Within transition-state theory on r2SCAN+rVV10 (no better than guessing on published processes), the initial uptake of bis(ethylcyclopentadienyl)ruthenium after the inhibitor acetylacetone (enol) (100 Pa; a full layer wherever it stays) on bare Ru(0001) against SiOCH (modelled by methylated amorphous SiO2 with 2.8 Si-CH3 and 1.4 OH per nm²) (precursor at 10 Pa) (remark: this method missed its lab check on sticking probabilities; first steps on ideal surfaces, not a film's selectivity; one patch of a glass that a learned potential made; the limits are for a further step that takes 1 s or no time; the slab may have a lower form; this approach missed its lab check on selectivity; uptake on Ru(0001) is rough; uptake on SiOCH may be too high) is found to have a lower bound on the base-10 logarithm of the uptake rate on Ru(0001) relative to SiOCH at 150 °C of 15.7 and a log10(uptake rate on Ru(0001) / uptake rate on SiOCH) at 150 °C, upper limit of 19.6.